diamond cubic silicon (Fd3̄m), defect pair of an interstitial F atom and substitutional Se, charge 0, spin 1/2, about Cs symmetry, nucleus: Si with 1 F at 1.62 Å and 3 Si at 2.32 to 2.33 Å, 4.44 Å from the atom with the most spin by DD-PBE0 on HSE06 geometries (remark: probably depends on the cell's size; sensitive to the k-mesh; the isotropic part lacks core polarization) => ²⁹Si isotropic hyperfine coupling constant -15.4 MHz, A_dip(²⁹Si) (A∥ = A_iso + 2A_dip) -1.31 MHz
Mg substitution for Ti at the (113) TB of C54 TiSi₂, Ti-site substitution at a distance of 1.2 Å from the boundary plane, 0.72 nm² per solute atom, lattice parameters ordered a < b < c by r²SCAN (remark: not checked against measurements) => bulk-to-segregation-site energy difference for the solute, substitutional in bulk TiSi₂ as reference (negative = exothermic segregation) -1.37 eV
decomposition step of surface-bound cyclic CH₂CH₂CH₂CH₂CH to cyclic CH₂CH₂CH₂CHCH plus adsorbed H on Al/Ru-terminated RuAl(110) by rev-vdW-DF2 (remark: not checked against measurements) => reaction energy for separately adsorbed reactants and products -0.45 eV
the gas-phase protolysis Ta(N(CH3)2)5 + CH3CH(CH3)OH → Ta(CH3CH(CH3)O)(N(CH3)2)4 + HN(CH3)2 by transition-state theory with Eckart tunneling on PW6B95-D3(BJ)//ωB97X-D3(BJ) (remark: the same calculation in ωB97M-V missed its lab check on rates; overstated, as the saddle lies below the reactants) => log10 k at 100 °C (high-pressure limit, k in cm³ molecule⁻¹ s⁻¹) -14.1, log10 k at 200 °C (high-pressure limit, k in cm³ molecule⁻¹ s⁻¹) -14.7, log10 k at 300 °C (high-pressure limit, k in cm³ molecule⁻¹ s⁻¹) -15.1, log10 k at 400 °C (high-pressure limit, k in cm³ molecule⁻¹ s⁻¹) -15.3
bare (0001)-oriented β-Si₃N₄ surface, band of the N-C stretch of CH2 bonded to C and N (mixed with the rock of CH3 bonded to C; the 2nd highest in wavenumber of 4 such; one mode per cell) at the reacting site after the step Hf(NEtMe)4 → Hf(NEtMe)3* + NEtMe*, supercell cross-section 1.5 nm² by rev-vdW-DF2 (remark: not checked against measurements; the product may have lower forms) => IR intensity per cell from the dynamic dipole normal to the surface 0.6 km/mol
a-In-Ga-O (cation ratio In:Ga = 1:1), O atom (bonded to 2 In and 1 Ga; 3.68 Å from the defect) at an O vacancy (charge 0; the missing O was bonded to 1 In and 2 Ga; nearest metals In at 1.5 Å, Ga at 1.8 Å, Ga at 2.5 Å, Ga at 3.0 Å and Ga at 3.6 Å) by r²SCAN (remark: not checked against measurements; a learned potential made the glass; with the core hole its sign may differ) => O 1s XPS binding energy shift (initial-state approximation) referenced to the mean of all O sites in the defect-free film 0.14 eV, initial-state ΔBE(O 1s) vs. the same atom without the defect 0.23 eV
gaseous YCl(NiPr2), name: chloro(diisopropylamido)yttrium by ωB97M-V//ωB97X-D3(BJ) (remark: not checked against measurements) => electron affinity (adiabatic, anion rearranged) 0.98 eV
a-In-Zn-O (cation ratio In:Zn = 2:1), Zn atom (neighbours O at 1.96, 1.96 and 2.00 Å; H at 1.71 Å; nearest metal Zn at 3.05 Å; 1.71 Å from the defect) at an O vacancy holding two H (charge 0; as two H on metals; the missing O was bonded to 2 In and 2 Zn; nearest metals Zn at 2.1 Å, In at 2.3 Å, In at 2.5 Å, In at 3.0 Å and Zn at 3.3 Å) by LAK on r²SCAN geometries (remark: such values missed their lab check; a learned potential made the glass; includes a lasting rearrangement of the glass) => C_Q(⁶⁷Zn) -16.5 MHz, ηQ 0.74
a free-standing (111) film of 6 cation layers cut from polar orthorhombic (Pca21) HfO2, polar axis c, with 1 × (OH⁻ added on the positive face and H⁺ added on the negative face), doped with 1 Ti for Hf per 45 Å² cell, dopants in the middle layers by PBEsol on r²SCAN+rVV10 geometries (remark: not checked against measurements) => solution energy E_sol referenced to rutile-phase TiO₂ and monoclinic HfO₂ 0.348 eV per Ti
reaction of SiH₃-SiH₃ with H2O in water breaking the Si-Si bond (Si cluster model), in neat water with 6 additional explicit waters, associative route by r²SCAN-D4/SMD//B3LYP-D4 (remark: this method missed its lab check; the change with temperature is unreliable) => log10 of the Eyring rate constant per bond (s⁻¹) in pure water at 80 °C -5.3, log10 of the Eyring rate constant per bond (s⁻¹) in pure water at 160 °C -3.4
reaction RuCp2* → Ru(cyclo[CCHCHCHCH])(Cp)* + H* on Ru(0001) precovered with 7.5 CO per nm², cell cross-section 1.59 nm^2 by harmonic transition-state theory on optB88-vdW//rev-vdW-DF2 (remark: the same calculation in rev-vdW-DF2 missed its lab check on clean surfaces' barriers; may be too fast, as any rise to the separated fragments isn't counted) => decadic logarithm of the forward rate coefficient in s⁻¹ at 200 °C 9.4, decadic logarithm of the forward rate coefficient in s⁻¹ at 300 °C 10.0, decadic logarithm of the forward rate coefficient in s⁻¹ at 400 °C 10.5
α-cristobalite SiO2(101) with 4.9 single silanols per nm², band of the O-H stretch of hydrogen-bonded OH bonded to Si (2 modes per cell) at the reacting site before the step Hf-O-H* + AlMe3 → Hf-O-AlMe2* + CH4 (earlier: HfCl4 binds at O-H and loses Cl as HCl, then H2O replaces the grafted group's Cl with OH, releasing HCl (three times)), 1.6 nm² cell by PBEsol => average interatomic distance in the bonds that stretch 1.004 angstrom